Within PBEsol, tetragonal CoNiCu2 (P4mm, tetragonal) is found to have an E_f of 0.05 eV atom⁻¹. orthorhombic Y5Cr2B7 (Cmmm, orthorhombic) was studied in PBE, where its E_f equals -0.01 eV atom⁻¹. Within r2SCAN+D3(BJ), monoclinic ordered Hg0.5Zn0.5Se (C2/m, monoclinic) is found to have an E_f of -0.31 eV atom⁻¹. Within PET-OMAD-S (machine-learned potential), tetragonal AgCuAu (I4mm, tetragonal) is found to have an E_f of 0.00 eV atom⁻¹. Within PET-OMat-S (machine-learned potential), rhombohedral RuFe3Sn4 (R3, rhombohedral) is found to have an E_f of 0.15 eV atom⁻¹. Within PBEsol, hexagonal BaScSiH (P-6m2, hexagonal) is found to have an E_f of -0.47 eV atom⁻¹. Within PET-OMat-S (machine-learned potential), rhombohedral Mn2NiAuSb2 (R3m, rhombohedral) is found to have an E_f of -0.09 eV atom⁻¹. cubic MoSTe (F-43m, cubic) was studied in PET-MAD-S 1.6 (machine-learned potential), where its E_f equals -0.65 eV atom⁻¹. Within PBEsol, trigonal AuGaOS (P3m1, trigonal) is found to have an E_f of -0.39 eV atom⁻¹. tetragonal BaCaHf2O6 (P4/mmm, tetragonal) was studied in PBE, where its E_f equals -3.32 eV atom⁻¹. monoclinic Ru2Ir (C2/c, monoclinic) was studied in LDA, where its E_f equals -0.05 eV atom⁻¹. Within PET-OMAD-S (machine-learned potential), hexagonal Y5Bi3 (P63/mcm, hexagonal) is found to have an E_f of -0.81 eV atom⁻¹.